Simulation summary

Within DFT (r2SCAN), Lu2PbTe4 [P2/m] (temperature: 600, carriers: electrons, doping: 19) is found to have an electron mobility μe at 600 K along the second-highest-mobility axis (AMSET) of 18 cm² V⁻¹ s⁻¹, a fraction of electron scattering due to polar phonons in the pure crystal at 600 K of 97 %, a polar optical phonon scattering rate of electrons in the pure crystal at 600 K of 221.3 per ps, an AMSET-calculated mobility at 600 K for an electron concentration of 10¹⁹ cm⁻³ of 18 cm² V⁻¹ s⁻¹, an electrical conductivity σ calculated with AMSET for 10¹⁹ cm⁻³ electron doping at 600 K of 29 S/cm and a maximum n-type power factor along the best axis at 600 K (AMSET) of 18.0 μW/(cm K²).